Calculated properties

formula, space group, method, DOS within ~0.2 eV of EF [states/eV per atom], spin polarization near the Fermi level [%], largest local magnetic moment (spin contribution) [μ_B]
LiRhF6, R-3, BLYP, 0.742, -99.95, 1.149